| Crystal | Space group | Case | Method | D(E) averaged from about 0.2 eV below to about 0.2 eV above EF [states/eV per atom] | DOS spin polarization near EF [%] | Maximum local spin moment [μB] |
|---|---|---|---|---|---|---|
| Ti2Cl3Br3 | R3 | two-dimensional (2D) nanosheet, 2-layer stack | optB88-vdW | 0.751 | 99.99 | 0.914 |